Simulation summary

Within r2SCAN, the (110) facet of Ca2RhH6 (space group Fm-3m) is found to have a surface formation energy of 0.66 J m⁻².
Zn2As2O7 (space group P-3) was studied in r2SCAN+rVV10, where its magnetic moment equals 0.00 μB per atom.
Within r2SCAN, the (210) facet of BaFeO4 (space group Pnma) is found to have an E_vac − E_VBM of 6.47 eV.
Zn3P2S8 (space group P-4n2) was studied in r2SCAN, where its K_0 equals 41 GPa.
Sr9Bi2Te6 (space group P-1) was studied in HSE06, where its computed E_gap equals 1.54 eV.
The (001) facet of Cs4Na3CaSbTe3 (space group P2_1/m) was studied in r2SCAN+rVV10, where its χ (semilocal DFT) equals 0.44 eV and its semilocal IP equals 2.26 eV.
Within r2SCAN, NaLiTeS3 (space group P21/c) is found to have a ρ of 3.06 g cm⁻³, a ΔE vs. competing phases of -1 meV atom⁻¹ and a cohesive energy of 3.10 eV per atom.
Within r2SCAN, Ag5Fe4Ga3Se12 (space group P1) is found to have a ρ of 5.47 g cm⁻³, a ΔE vs. competing phases of 34 meV atom⁻¹ and a cohesive energy of 3.41 eV per atom.
Cs3VTe4 (space group Pnma) was studied in r2SCAN+rVV10, where its formation energy equals -0.99 eV per atom.
GaNb4S8 (space group R3m) was studied in r2SCAN, where its ρ equals 4.56 g cm⁻³, its ΔE vs. competing phases equals 15 meV atom⁻¹ and its cohesive energy equals 5.20 eV per atom.
Within r2SCAN, the (10-2) facet of ScTi5N4 (space group C2/m) is found to have a surface formation energy of 1.83 J m⁻².
Within r2SCAN, PtTi9O20 (space group Cmmm) is found to have a formation energy of -3.04 eV per atom.